{"compound": "orthorhombic Li2NpSe3", "space_group": "Cmmm", "method": "DFT (r2SCAN)", "electron mass (along a) [m_e]": 4.2, "electron mass (along c) [m_e]": 4.2}
{"compound": "monoclinic RbKBeI4", "space_group": "P21/m", "method": "r2SCAN+rVV10", "electron mass (at 13° from c) [m_e]": 0.34, "electron mass (along b) [m_e]": 0.43, "electron mass (at 13° from the normal to the bc plane) [m_e]": 0.50}
{"compound": "LaTi11O20", "space_group": "P-1", "method": "r2SCAN+U", "electron mass (at 2° from [110]) [m_e]": 11, "electron mass (at 7° from [1−10]) [m_e]": 40}
{"compound": "LiPdRhO4", "space_group": "Imma", "method": "DFT (r2SCAN)", "electron mass (along c) [m_e]": 0.50, "electron mass (along b) [m_e]": 0.80, "electron mass (along a) [m_e]": 0.96}
{"compound": "orthorhombic Cs2NaGaP2", "space_group": "Ibam", "method": "r2SCAN+rVV10", "electron mass (along c) [m_e]": 0.48, "electron mass (along a) [m_e]": 0.48, "electron mass (along b) [m_e]": 1.8}
{"compound": "inverse spinel NiGa2O4", "space_group": "P4122", "method": "r2SCAN+U", "electron mass (in the ab plane) [m_e]": 0.29, "electron mass (along c) [m_e]": 0.29}
{"compound": "rhombohedral ordered Ba0.5Sr0.5Cl2", "space_group": "R-3m", "method": "r2SCAN+rVV10", "electron mass (in the ab plane) [m_e]": 0.97, "electron mass (along c) [m_e]": 0.92}
{"compound": "monoclinic K5SiO4(OH)", "space_group": "C2/m", "method": "DFT (r2SCAN)", "electron mass (at 17° from [10−1]) [m_e]": 0.50, "electron mass (along b) [m_e]": 0.51, "electron mass (at 11° from [101]) [m_e]": 0.57}
{"compound": "orthorhombic CaCu2O3", "space_group": "Pmmn", "method": "DFT (r2SCAN)", "electron mass (along a) [m_e]": 1.2, "electron mass (along b) [m_e]": 17, "electron mass (along c) [m_e]": 28}
{"compound": "orthorhombic LiH2SI", "space_group": "Pmma", "method": "r2SCAN+rVV10", "electron mass (along c) [m_e]": 0.25, "electron mass (along b) [m_e]": 0.65, "electron mass (along a) [m_e]": 1.8}
{"compound": "monoclinic C14H20Se4", "space_group": "P21/c", "method": "r2SCAN+rVV10", "electron mass (along [101]) [m_e]": 1.4, "electron mass (along b) [m_e]": 6.9, "electron mass (at 24° from the normal to the bc plane) [m_e]": 8.2}
{"compound": "Rb2HfMoN4", "space_group": "I-4", "method": "DFT (r2SCAN)", "electron mass (in the ab plane) [m_e]": 0.63, "electron mass (along c) [m_e]": 1.4}
{"compound": "monoclinic Na2HfGeTe4", "space_group": "P2/m", "method": "r2SCAN+rVV10", "electron mass (along b) [m_e]": 0.18, "electron mass (at 2° from [101]) [m_e]": 0.85, "electron mass (along [10−1]) [m_e]": 21}
{"compound": "C8H10Cu2F4N4O2", "space_group": "P21/c", "method": "r2SCAN+rVV10", "electron mass (along [101]) [m_e]": 12, "electron mass (along b) [m_e]": 13, "electron mass (at 15° from [10−1]) [m_e]": 14}
{"compound": "orthorhombic LiAmTi2O6", "space_group": "Pmc21", "method": "DFT (r2SCAN)", "electron mass (along b) [m_e]": 4.5, "electron mass (along c) [m_e]": 11}
{"compound": "monoclinic SrThBr6", "space_group": "C2/m", "method": "r2SCAN+rVV10", "electron mass (along [101]) [m_e]": 25, "electron mass (along b) [m_e]": 40}